Within ωB97X-D3(BJ), the gas-phase silylation HfF4 + SiH4 → Hf(SiH3)F3 + HF is found to have a Hf-Si distance (new bond in the first product) of 2.71 Å, a Hf-Si Mayer bond order (new bond in the first product) of 0.93, a Hirshfeld charge on the Hf in the first product of 0.89 e, a H-F distance (new bond in the second product) of 0.93 Å and a H-F Mayer bond order (new bond in the second product) of 0.97.

Within PBEsol on r2SCAN geometries, the γ-line for a rigid shift of 1/6[11-2] on the (111) plane of GaSb (F-43m) (slip between the narrowly spaced planes (glide set), 10×10²⁰ conduction electrons per cubic centimetre) (remark: not checked against measurements) is found to have a unstable stacking fault energy (relaxed only along the normal) of 1074 mJ/m² and a fault energy after the whole slip (relaxed only along the normal) of 40.0 mJ/m².

An O atom (bonded to 2 In, 1 Ga and 1 Zn at 1.85 to 2.19 Å) in amorphous InGaZnO4 (cooled at 3 K/ps) (defect-free, quenched sample 4) was studied in r²SCAN (remark: such values missed their lab check; a learned potential made the glass; the sign means little, as η is near 1), where its quadrupole coupling C_Q of ¹⁷O equals -2.50 MHz and its field-gradient asymmetry η equals 0.94.

Within ωB97X-D3(BJ), gaseous SbPhCl2⁺ (doublet, cation of: dichloro(phenyl)antimony) is found to have a zero-point energy of 2.543 eV.

the surface reaction Co(CH3N(CH2)CH2CH2N(CH3)CH3)Cl2(ads) → CoCl2(ads) + CH3N(CH2)CH2CH2N(CH3)CH3(ads) on Si-terminated CoSi2(111) was studied in harmonic transition-state theory on RPBE//rev-vdW-DF2 (remark: the saddle has no imaginary mode on a rigid slab; the saddle is mainly another motion than the bond's breaking), where its log10 of the forward rate constant in s⁻¹ (200 °C) equals 12.4, its log10 of the forward rate constant in s⁻¹ (300 °C) equals 12.5, its log10 of the forward rate constant in s⁻¹ (400 °C) equals 12.6 and its log10 of the backward rate constant in s⁻¹ (300 °C, per site at unit coverages) equals 8.1.

the gas-phase dissociative ionization e⁻ + Ni(EtCp)(OH) → Ni(EtCp)⁺ + OH + 2 e⁻ was studied in B2GP-PLYP-D3(BJ)//ωB97X-D3(BJ) (remark: not checked against measurements; a ground state's spin is unsure), where its thermochemical threshold energy at 0 K equals 10.75 eV.

electron-induced dipolar dissociation (DD) of an isolated MnI molecule into Mn⁺ and I⁻ was studied in B2GP-PLYP-D3(BJ)//ωB97X-D3(BJ) (remark: not checked against measurements), where its thermochemical threshold energy at 0 K equals 6.64 eV.

Within HSE, a silicon vacancy near the interface between SiO2 and Si0.75Ge0.25(001) strained to the Si lattice (d = 2.0 Å from interface 2 into Si0.75Ge0.25, NN: 4 Si) (remark: one site in one model; one charge is only metastable; a nearby site is lower; a lower state of another sort isn't counted; includes a wider rearrangement of the stack; the carrier is trapped on other atoms nearby; not converged with the cell's size; this method missed its lab check) is found to have a mass-weighted displacement ΔQ between the charge states (+2/+1) of 2.0 amu^½ Å.